Computed values

1. LiMoO2 (I4_1/amd, tetragonal): r2SCAN+U total magnetic moment per atom 0.0 μB/atom
2. SiBCP (P3m1, trigonal): PBE total magnetic moment per atom 0.0 μB/atom
3. CoGeF6 (R-3, rhombohedral): r2SCAN+U total magnetic moment per atom 0.0 μB/atom
4. LuNiGe2 (Immm, orthorhombic): r²SCAN total magnetic moment per atom 0.0 μB/atom
5. Li9Rh7B4 (Cmmm, orthorhombic): r²SCAN total magnetic moment per atom 0.0 μB/atom
6. Li2SiO3 (Cc): HSE06 total magnetic moment per atom 0.0 μB/atom
7. pašavaite (Pd3Pb2Te2): PBE total magnetic moment per atom 0.0 μB/atom
8. Mg3Zn3N4 (Pmc2_1, orthorhombic): HSE06 total magnetic moment per atom 0.0 μB/atom
9. RbBiW2O8 (C2/c): r2SCANh total magnetic moment per atom 0.0 μB/atom
10. Zr2Br5Cl (Amm2, orthorhombic): r2SCAN+rVV10 total magnetic moment per atom 0.0 μB/atom
11. FeP2O7 (P2_1, monoclinic): r²SCAN total magnetic moment per atom 0.4 μB/atom
12. Li2ZnTiO4 (Pm, monoclinic): HSE06 total magnetic moment per atom 0.0 μB/atom
13. PbHfF6 (P2_1/m, monoclinic): r²SCAN total magnetic moment per atom 0.0 μB/atom
14. TaVC (P3m1): r²SCAN total magnetic moment per atom 0.0 μB/atom
15. EuPdSb (Pnma, orthorhombic): r²SCAN total magnetic moment per atom 0.0 μB/atom
16. Li5Cu2C12 (P-6m2, hexagonal): PBE total magnetic moment per atom 0.0 μB/atom